{"compound": "In4B4N4As3P", "space_group": "P3m1", "method": "PET-OMat-S (machine-learned potential)", "formation energy [eV/atom]": -0.09}
{"compound": "wurtzite AlN", "measured": "formation enthalpy = -318 kJ/mol (hexagonal, 298.15 K)", "method": "GGA-PBEsol", "remark": "doubtful: it includes the strain energy of another functional's geometry", "formation energy [eV/atom]": -1.45}
{"compound": "high-temperature LaBO3", "method": "GGA-PBE", "formation energy [eV/atom]": -3.09}
{"compound": "ordered NbBr1.5Cl2.5", "space_group": "P1", "method": "vdW-DF-cx", "formation energy [eV/atom]": -1.63}
{"compound": "AgSO3F", "space_group": "C2/m", "method": "SevenNet-l3i5+D3(BJ) (machine-learned potential)", "formation energy [eV/atom]": -1.21}
{"compound": "In3Al3Sb2P2As2", "space_group": "Cm", "method": "GGA-PBE", "remark": "doubtful: it includes the strain energy of another functional's geometry", "formation energy [eV/atom]": -0.27}
{"compound": "KNaSb2O6", "space_group": "R3", "method": "r2SCAN meta-GGA", "formation energy [eV/atom]": -1.83}
{"compound": "Hg2PI", "space_group": "R3m", "system": "2D sheet, 1 layer", "method": "DFT-LDA", "remark": "doubtful: it includes the strain energy of another functional's geometry", "formation energy [eV/atom]": -0.09}
{"compound": "4H-ZnS", "measured": "ZnS (phase not stated): formation enthalpy = -205.6 kJ/mol (298 K)", "method": "PET-OMat-S (machine-learned potential)", "formation energy [eV/atom]": -0.82}
{"compound": "Cd2Zn3S4Te", "space_group": "R3m", "method": "PET-OMat-S (machine-learned potential)", "formation energy [eV/atom]": -0.61}
{"compound": "Ti3Co3GeSi2", "space_group": "P-6", "method": "GGA-PBEsol", "formation energy [eV/atom]": -0.79}
{"compound": "NbMoS4", "space_group": "C2/m", "system": "2D sheet, 1 layer", "method": "PBE+D3(BJ)", "formation energy [eV/atom]": -0.97}